With PBEsol, we obtain for cadmium(II) fluoride (P4₂/mnm, tetragonal) a Voigt–Reuss–Hill shear modulus of 18.63 GPa, a VRH Young's modulus of 52.18 GPa, a single-crystal elastic constant C11 of 87.73 GPa, a single-crystal elastic constant C12 of 80.93 GPa, a single-crystal elastic constant C13 of 79.16 GPa and a single-crystal elastic constant C33 of 157.3 GPa. Measurements on CdF2 (Fm-3m) find a shear modulus of 33 GPa. Calculations on InBN2 (P-4m2) with PET-OMat-S+D3(BJ) (machine-learned potential) yield a Voigt–Reuss–Hill shear modulus of 109.1 GPa, a VRH Young's modulus of 278.4 GPa, a single-crystal elastic constant C11 of 369.7 GPa, a single-crystal elastic constant C12 of 75.28 GPa, a single-crystal elastic constant C13 of 148.0 GPa and a single-crystal elastic constant C33 of 403.5 GPa.